manganese at the Σ19 (331)[1-10] symmetric tilt grain boundary in face-centered cubic copper, Cu-site substitution at the loosest site, GB area per solute 1.11 nm² by r²SCAN (remark: this method missed its lab check) => segregation energy ΔE_seg from a bulk Cu substitutional site (negative if bound) -0.10 eV
Ni at the Cu(111)/TaN(0001) coincidence interface with Ta-terminated WC-type TaN, interfacial solute density of one atom per 0.66 nm², 4:3 surface cells in coincidence at 30°, TaN side strained by -0.6% and -0.6% by r²SCAN (remark: not checked against measurements; an idealized interface, with no sites tried inside the TaN) => solute segregation energy to the lowest-energy site from a substitutional site in bulk Cu (negative if bound) -0.30 eV
Cr at the coincidence interface of Cu(111) with β-Si3N4(0001), substituting on the most compressed Cu site, one solute atom per 0.50 nm², matched at 9:1 surface cells, rotated by 0°, Si3N4 strained by -0.3% and -0.3% by r²SCAN (remark: not checked against measurements; an idealized interface, with no sites tried inside the Si3N4) => segregation energy ΔE_seg from a bulk Cu substitutional site (negative if bound) 0.06 eV
Zn at the coincidence boundary between Cu (111) and Ru (0001), A = 0.72 nm² per solute, coincidence lattice of 13:12 surface meshes, azimuthal rotation 16.1°, Ru strained by -2.7% and -2.7% by PBEsol (remark: not checked against measurements; an idealized interface, with no sites tried inside the Ru) => solute segregation energy to the lowest-energy site from a substitutional site in bulk Cu (negative if bound) -0.13 eV